Calculated properties

Calculations on free holes in ThB2O5 (C2/c, monoclinic) with HSE06 with spin–orbit coupling yield a Seebeck coefficient at 900 K (doping 1e+18 per cm³) of 790 μV/K, a Seebeck coefficient at 900 K (doping 1e+19 per cm³) of 592 μV/K, a Seebeck coefficient at 900 K (doping 1e+20 per cm³) of 394 μV/K and a Seebeck coefficient at 900 K (doping 1e+21 per cm³) of 194 μV/K.
Calculations on electrons in Sr4Mg3F14 (P-62m) with r2SCAN with spin–orbit coupling yield a Seebeck coefficient at 900 K (doping 1e+18 per cm³) of -557 μV/K, a Seebeck coefficient at 900 K (doping 1e+19 per cm³) of -360 μV/K and a Seebeck coefficient at 900 K (doping 1e+20 per cm³) of -174 μV/K.
With HSE06 with spin–orbit coupling, we obtain for holes in SiTe (Cmc21) a Seebeck coefficient at 900 K (doping 1e+18 per cm³) of 338 μV/K, a Seebeck coefficient at 900 K (doping 1e+19 per cm³) of 525 μV/K, a Seebeck coefficient at 900 K (doping 1e+20 per cm³) of 336 μV/K and a Seebeck coefficient at 900 K (doping 1e+21 per cm³) of 150 μV/K.
Calculations on electron carriers in PrKS2 (R-3m, rhombohedral) with DFT-HSE06 yield a Seebeck coefficient at 900 K (doping 1e+18 per cm³) of -678 μV/K, a Seebeck coefficient at 900 K (doping 1e+19 per cm³) of -480 μV/K, a Seebeck coefficient at 900 K (doping 1e+20 per cm³) of -285 μV/K and a Seebeck coefficient at 900 K (doping 1e+21 per cm³) of -116 μV/K.
With HSE06 with spin–orbit coupling, we obtain for electron carriers in Sb2Se3 (antimony(III) selenide) (C2/m, monoclinic) a Seebeck coefficient at 900 K (doping 1e+18 per cm³) of -416 μV/K, a Seebeck coefficient at 900 K (doping 1e+19 per cm³) of -399 μV/K, a Seebeck coefficient at 900 K (doping 1e+20 per cm³) of -220 μV/K and a Seebeck coefficient at 900 K (doping 1e+21 per cm³) of -64 μV/K.
Calculations on free holes in ordered MgSe0.75S0.25 (Pmn2_1, orthorhombic) with HSE06 with spin–orbit coupling yield a Seebeck coefficient at 900 K (doping 1e+18 per cm³) of 736 μV/K, a Seebeck coefficient at 900 K (doping 1e+19 per cm³) of 538 μV/K, a Seebeck coefficient at 900 K (doping 1e+20 per cm³) of 342 μV/K and a Seebeck coefficient at 900 K (doping 1e+21 per cm³) of 160 μV/K.
With HSE06 with spin–orbit coupling, we obtain for electron carriers in MgCaSrP2 (Cmc2_1, orthorhombic) a Seebeck coefficient at 900 K (doping 1e+18 per cm³) of -546 μV/K, a Seebeck coefficient at 900 K (doping 1e+19 per cm³) of -349 μV/K, a Seebeck coefficient at 900 K (doping 1e+20 per cm³) of -171 μV/K and a Seebeck coefficient at 900 K (doping 1e+21 per cm³) of -72 μV/K.
With r2SCAN with spin–orbit coupling, we obtain for electron carriers in PdNiSi (P-62m, hexagonal) (remark: The undoped crystal's own electrons and holes change the coefficient by 10 μV/K or more up to 10²¹ per cm³ at 300 K, up to 10²¹ at 600 K and up to 10²¹ at 900 K, and the second set's often at heavier doping and lower temperature too. Those values, of which some even have their sign reversed, hang on the overlap, and on giving electrons and holes the same relaxation time) a Seebeck coefficient at 900 K (doping 1e+18 per cm³) of 23 μV/K, a Seebeck coefficient at 900 K (doping 1e+19 per cm³) of 23 μV/K, a Seebeck coefficient at 900 K (doping 1e+20 per cm³) of 23 μV/K and a Seebeck coefficient at 900 K (doping 1e+21 per cm³) of 21 μV/K.
Calculations on electrons in Zn2GeS4 (I-42m) with HSE06 with spin–orbit coupling yield a Seebeck coefficient at 900 K (doping 1e+18 per cm³) of -645 μV/K, a Seebeck coefficient at 900 K (doping 1e+19 per cm³) of -450 μV/K, a Seebeck coefficient at 900 K (doping 1e+20 per cm³) of -274 μV/K and a Seebeck coefficient at 900 K (doping 1e+21 per cm³) of -136 μV/K.
With HSE06 with spin–orbit coupling, we obtain for free holes in In5AgTe8 (P-42m, tetragonal) a Seebeck coefficient at 900 K (doping 1e+18 per cm³) of 590 μV/K, a Seebeck coefficient at 900 K (doping 1e+19 per cm³) of 475 μV/K, a Seebeck coefficient at 900 K (doping 1e+20 per cm³) of 291 μV/K and a Seebeck coefficient at 900 K (doping 1e+21 per cm³) of 124 μV/K.
With HSE06 with spin–orbit coupling, we obtain for electron carriers in spinel cadmium indium oxide a Seebeck coefficient at 900 K (doping 1e+18 per cm³) of -447 μV/K, a Seebeck coefficient at 900 K (doping 1e+19 per cm³) of -254 μV/K and a Seebeck coefficient at 900 K (doping 1e+20 per cm³) of -95 μV/K.
With r2SCAN with spin–orbit coupling, we obtain for free holes in rock-salt rubidium iodide a Seebeck coefficient at 900 K (doping 1e+18 per cm³) of 785 μV/K, a Seebeck coefficient at 900 K (doping 1e+19 per cm³) of 587 μV/K, a Seebeck coefficient at 900 K (doping 1e+20 per cm³) of 389 μV/K and a Seebeck coefficient at 900 K (doping 1e+21 per cm³) of 200 μV/K.
Calculations on holes in YMoN3 (C2/c) with r2SCAN with spin–orbit coupling yield a Seebeck coefficient at 900 K (doping 1e+18 per cm³) of 742 μV/K, a Seebeck coefficient at 900 K (doping 1e+19 per cm³) of 544 μV/K, a Seebeck coefficient at 900 K (doping 1e+20 per cm³) of 350 μV/K and a Seebeck coefficient at 900 K (doping 1e+21 per cm³) of 184 μV/K.
With r2SCAN with spin–orbit coupling, we obtain for electron carriers in Si(CN2)2 (silicon dicarbodiimide) (Pn-3m, cubic) a Seebeck coefficient at 900 K (doping 1e+18 per cm³) of -808 μV/K, a Seebeck coefficient at 900 K (doping 1e+19 per cm³) of -609 μV/K, a Seebeck coefficient at 900 K (doping 1e+20 per cm³) of -411 μV/K and a Seebeck coefficient at 900 K (doping 1e+21 per cm³) of -213 μV/K.
With DFT-HSE06, we obtain for holes in DyVO4 (I41/amd) a Seebeck coefficient at 900 K (doping 1e+18 per cm³) of 876 μV/K, a Seebeck coefficient at 900 K (doping 1e+19 per cm³) of 678 μV/K, a Seebeck coefficient at 900 K (doping 1e+20 per cm³) of 479 μV/K and a Seebeck coefficient at 900 K (doping 1e+21 per cm³) of 284 μV/K.
With HSE06 with spin–orbit coupling, we obtain for free holes in SbO2 (antimony(III,V) oxide) (Pnna, orthorhombic) a Seebeck coefficient at 900 K (doping 1e+18 per cm³) of 774 μV/K, a Seebeck coefficient at 900 K (doping 1e+19 per cm³) of 576 μV/K, a Seebeck coefficient at 900 K (doping 1e+20 per cm³) of 378 μV/K and a Seebeck coefficient at 900 K (doping 1e+21 per cm³) of 181 μV/K.
Calculations on electron carriers in Cs2TeOF4 (Cmcm, orthorhombic) with r2SCAN with spin–orbit coupling yield a Seebeck coefficient at 900 K (doping 1e+18 per cm³) of -784 μV/K, a Seebeck coefficient at 900 K (doping 1e+19 per cm³) of -585 μV/K, a Seebeck coefficient at 900 K (doping 1e+20 per cm³) of -386 μV/K and a Seebeck coefficient at 900 K (doping 1e+21 per cm³) of -186 μV/K.
With DFT-HSE06, we obtain for electrons in RbPrS2 (R-3m) a Seebeck coefficient at 900 K (doping 1e+18 per cm³) of -677 μV/K, a Seebeck coefficient at 900 K (doping 1e+19 per cm³) of -479 μV/K, a Seebeck coefficient at 900 K (doping 1e+20 per cm³) of -284 μV/K and a Seebeck coefficient at 900 K (doping 1e+21 per cm³) of -115 μV/K.
With r2SCAN with spin–orbit coupling, we obtain for free holes in In2AgPSe2 (I-4m2, tetragonal) (remark: The undoped crystal's own electrons and holes change the coefficient by 10 μV/K or more up to 10¹⁹ per cm³ at 600 K and up to 10¹⁹ at 900 K, and the second set's often at heavier doping and lower temperature too. Those values, of which some even have their sign reversed, hang on the gap, and on giving electrons and holes the same relaxation time. r2SCAN usually makes a gap too narrow. HSE06 gives these bands a gap of 0.81 eV) a Seebeck coefficient at 900 K (doping 1e+18 per cm³) of -127 μV/K, a Seebeck coefficient at 900 K (doping 1e+19 per cm³) of 145 μV/K, a Seebeck coefficient at 900 K (doping 1e+20 per cm³) of 327 μV/K and a Seebeck coefficient at 900 K (doping 1e+21 per cm³) of 162 μV/K.
With r2SCAN with spin–orbit coupling, we obtain for free holes in Hf2SrBa2O7 (I4/mmm, tetragonal) a Seebeck coefficient at 900 K (doping 1e+18 per cm³) of 875 μV/K, a Seebeck coefficient at 900 K (doping 1e+19 per cm³) of 676 μV/K, a Seebeck coefficient at 900 K (doping 1e+20 per cm³) of 478 μV/K and a Seebeck coefficient at 900 K (doping 1e+21 per cm³) of 280 μV/K.
With HSE06 with spin–orbit coupling, we obtain for electron carriers in ordered In0.75Ga0.25P (P-43m, cubic) a Seebeck coefficient at 900 K (doping 1e+18 per cm³) of -379 μV/K, a Seebeck coefficient at 900 K (doping 1e+19 per cm³) of -206 μV/K and a Seebeck coefficient at 900 K (doping 1e+20 per cm³) of -110 μV/K.
Calculations on free holes in nitrate of potash phase IV with HSE06 with spin–orbit coupling (remark: The holes are so heavy that they may hop rather than move in bands, which the calculation assumes) yield a Seebeck coefficient at 900 K (doping 1e+18 per cm³) of 863 μV/K, a Seebeck coefficient at 900 K (doping 1e+19 per cm³) of 665 μV/K, a Seebeck coefficient at 900 K (doping 1e+20 per cm³) of 466 μV/K and a Seebeck coefficient at 900 K (doping 1e+21 per cm³) of 266 μV/K.
Calculations on holes in BaZnCr2O8 (R-3) with r2SCAN with spin–orbit coupling yield a Seebeck coefficient at 900 K (doping 1e+18 per cm³) of 846 μV/K, a Seebeck coefficient at 900 K (doping 1e+19 per cm³) of 648 μV/K, a Seebeck coefficient at 900 K (doping 1e+20 per cm³) of 449 μV/K and a Seebeck coefficient at 900 K (doping 1e+21 per cm³) of 249 μV/K.
With HSE06 with spin–orbit coupling, we obtain for electrons in La2OSeF2 (R-3m) a Seebeck coefficient at 900 K (doping 1e+18 per cm³) of -682 μV/K, a Seebeck coefficient at 900 K (doping 1e+19 per cm³) of -483 μV/K, a Seebeck coefficient at 900 K (doping 1e+20 per cm³) of -286 μV/K and a Seebeck coefficient at 900 K (doping 1e+21 per cm³) of -102 μV/K.